Calculated properties

When interstitial Cd (Cd_i) diffusion in palladium silicide (Pd2Si) (space group P-62m) is calculated with r²SCAN, the Bader charge of Cd (in the lowest state) is 0.39 e, the magnetic moment of Cd (in the lowest state) is 0 μB, the relaxation volume (in the lowest state) is 22.5 Å³, the shortest Cd-Pd distance (in the lowest state) is 2.59 Å and the shortest Cd-Si distance (in the lowest state) is 2.75 Å.
When an As–As defect pair (As_Te–As_Te) in zinc blende cadmium telluride (charge +2, atom: Cd with 1 As at 2.63 Å and 3 Te at 2.73 to 3.23 Å, 2.6 Å from the defect) is calculated with r²SCAN, the Bader charge of Cd (ground state) is 0.56 e and the change in the Bader charge of Cd (from the perfect crystal) is -0.04 e.